CdBr2, sheet by DFT (PBE) => calculated widest gap near the Fermi level 3.237 eV, calculated gap between filled and empty levels 3.237 eV